* rock-salt BaO (Fm-3m): DFT-r2SCAN shear modulus G 37.3 GPa, Young's modulus 96.1 GPa [measured: shear modulus 36.7 GPa]